With harmonic transition-state theory on RPBE//rev-vdW-DF2, we obtain for the reaction CHCC* → CHC* + C* on Al-terminated NiAl(100) (remark: a much lower path may exist) a log10 kf(200 °C) in s⁻¹ of -9.0, a log10 kf(300 °C) in s⁻¹ of -5.1, a log10 kf(400 °C) in s⁻¹ of -2.4 and a log10 of the site-normalized backward rate constant in s⁻¹ at unit coverages, 300 °C of -5.3.

With harmonic transition-state theory on RPBE//rev-vdW-DF2, we obtain for the reaction Rh(C2H4)2(acac)* → Rh(CH3C(O)CHC(CH2)O)(C2H4)2* + H* on Rh(100) (acac: acetylacetonate) a log10 kf(200 °C) in s⁻¹ of 6.6, a log10 kf(300 °C) in s⁻¹ of 7.7, a log10 kf(400 °C) in s⁻¹ of 8.5, a log10 of the site-normalized backward rate constant in s⁻¹ at unit coverages, 300 °C of 2.1 and a log10 of the reaction probability per incident gas molecule at 300 °C of -11.2.

With harmonic transition-state theory on rev-vdW-DF2, we obtain for the reaction Mo((CH3)3CN)2Cl2* + O* → Mo(CH3C(CH2)(CH3)N)((CH3)3CN)Cl2* + OH* on Mo(110) precovered with 9.1 O per nm² (in-plane cell area 1.75 nm²) (remark: this method missed its lab check on clean surfaces' barriers; an adsorbed state may be short-lived; it may split as it lands; may be too fast, as any rise to the separated fragments isn't counted) a log10 of the forward rate coefficient in s⁻¹ per surface site at 200 °C, for unit coverages of the reactants of -4.9, a log10 of the forward rate coefficient in s⁻¹ per surface site at 300 °C, for unit coverages of the reactants of -2.1 and a log10 of the forward rate coefficient in s⁻¹ per surface site at 400 °C, for unit coverages of the reactants of 0.0.

Calculations on the reaction Co(tmeda)Cl2* → Co(CH3N(CH2)CH2CH2N(CH3)CH3)Cl2* + H* on Si-terminated CoSi2(111) precovered with 6.1 Co per nm² (1.49 nm² cell, tmeda: tetramethylethylenediamine) with harmonic transition-state theory on optB88-vdW//rev-vdW-DF2 (remark: the same calculation in rev-vdW-DF2 missed its lab check on clean surfaces' barriers; an adsorbed state may be short-lived; the barrier may be too high, as the path starts above the reactants' lowest state; may be too fast, as any rise to the separated fragments isn't counted) yield a log10 kf(200 °C) in s⁻¹ of 1.6, a log10 kf(300 °C) in s⁻¹ of 3.3 and a log10 kf(400 °C) in s⁻¹ of 4.5.